Simulation summary

When orthorhombic CaCuLaSi3 (Fmmm) is calculated with DFT-r2SCAN, the plasma frequency is 3.16 eV, the rms electron group velocity at EF is 4.49 ×10⁵ m/s, the ρλ is 23.5 ×10⁻¹⁶ Ω m², the smallest intraband plasma frequency is 2.30 eV, the max. plasma freq. is 3.76 eV and the resistivity × MFP along the best axis is 16.8 ×10⁻¹⁶ Ω m².

When orthorhombic FeNbP (Pnma) is calculated with DFT-r2SCAN, the plasma frequency is 1.81 eV, the rms electron group velocity at EF is 2.51 ×10⁵ m/s, the ρλ is 38.5 ×10⁻¹⁶ Ω m², the smallest intraband plasma frequency is 1.56 eV, the max. plasma freq. is 2.03 eV and the resistivity × MFP along the best axis is 31.3 ×10⁻¹⁶ Ω m².

When Sc2Co (C2/m) is calculated with DFT-r2SCAN, the plasma frequency is 1.78 eV, the rms electron group velocity at EF is 1.95 ×10⁵ m/s, the ρλ is 33.0 ×10⁻¹⁶ Ω m², the smallest intraband plasma frequency is 1.61 eV, the max. plasma freq. is 1.95 eV and the resistivity × MFP along the best axis is 30.4 ×10⁻¹⁶ Ω m².

When cubic S8Sc6Zr (Fm-3m) is calculated with DFT-r2SCAN, the plasma frequency is 4.39 eV, the rms electron group velocity at EF is 5.30 ×10⁵ m/s and the ρλ is 14.8 ×10⁻¹⁶ Ω m².